Compound	Case	Method	Remark	Result
O interstitial (O_i) near the interface, o-Hf0.5Zr0.5O2(100) on a-Al2O3	4.7 Å into the orthorhombic Hf0.5Zr0.5O2 from interface 2, bonded to 1 Hf + 2 Zr at charge 0, bonded to 2 Hf + 2 Zr at charge -2	HISS	one site in one model; the defect moves or rebonds away from this site; its depth differs with its charge; the same calculation in HSE06 missed its lab check	transition level above valence band of orthorhombic Hf0.5Zr0.5O2 (0/-2) 2.88 eV
H-decorated V_O near the interface between the (100) face of orthorhombic Hf0.5Zr0.5O2 and amorphous SiO2	5.9 Å into the orthorhombic Hf0.5Zr0.5O2 from interface 1	HSE06 hybrid DFT	one site in one model; the passivant doesn't stay bonded at the defect; a nearby site is lower; a lower state of another sort isn't counted; its depth differs with its charge; this method missed its lab check	transition level above valence band of orthorhombic Hf0.5Zr0.5O2 (+3/+1) 2.42 eV